Simulation summary

According to r2SCAN, Bi at the fcc Al Σ5 (210)[001] symmetric tilt GB (substituting for Al 1.3 Å from the boundary plane, one solute atom per 0.89 nm²) (remark: this method missed its lab check) has an E$_{seg}$ vs. substitutional solute in bulk Al (E$_{seg}$ < 0: segregation favored) of -0.79 eV.